Task: estimate the HSE06-D3(BJ) result for the band of the symmetric N-H stretch of NH2 bonded to Si (4 modes per cell) at the reacting site after the step N-H* + HfCl4 → N-HfCl3* + HCl on NH2-terminated α-cristobalite SiO2(101) (4.9 NH2/nm²) (cell area 1.6 nm²) (remark: one of several forms of this termination; the product may have lower forms).
Answer: mean bond distance of the stretching bonds 1.012 Å

Task: estimate the r²SCAN+rVV10 result for the band of the O-H stretch of OH bonded to Si (4 modes per cell) on Si(100)-(2×1) with coadsorbed OH and H (one pair per dimer, all OH along one edge of the dimer row) (cell area 1.2 nm²).
Answer: mean bond distance of the stretching bonds 0.963 Å and k_∥ (Cartesian, interatomic, along the bond) 49.2 eV/Å²